Computed values

According to rev-vdW-DF2, Ru(CO)4 adsorbed on Ru/Si-terminated CsCl-type RuSi(110) precovered with 3.1 N(CH3)2 per nm² (0.97 nm² cell) (remark: the surface itself rearranges) has a shortest Ru-Si distance (adsorbate Ru, surface Si) of 2.50 Å, a shortest bond from adsorbate Ru to surface Ru of 2.89 Å, a shortest C-Ru distance (adsorbate C, surface Ru) of 2.00 Å, a longest Ru-C bond length in the adsorbate of 2.17 Å and a longest C-O bond length in the adsorbate of 1.19 Å.